Calculated properties

## ordered Ga₀.₆Al₀.₄As₀.₂Sb₀.₈(010) surface (Cm, No. 8), 6.4 Å thick
PBEsol results
average nearest-neighbor distance: 2.575 Å
film thickness (nucleus to nucleus): 4.933 Å
separation of the closest pair of atoms: 2.439 Å

## PtPdSi₂(100) surface (Pmn2₁, No. 31), 3.6 Å thick
PBE results
average nearest-neighbor distance: 2.431 Å
film thickness (nucleus to nucleus): 2.551 Å
separation of the closest pair of atoms: 2.431 Å

## InAlO₃(11-20) surface (R3c, No. 161), 5.2 Å thick
PBEsol results
average nearest-neighbor distance: 1.912 Å
film thickness (nucleus to nucleus): 4.343 Å
separation of the closest pair of atoms: 1.833 Å

## alpha-quartz GeO2 (P3221), (0001) surface, 7.7 Å film
PBE results
average nearest-neighbor distance: 1.771 Å
film thickness (nucleus to nucleus): 5.629 Å
separation of the closest pair of atoms: 1.741 Å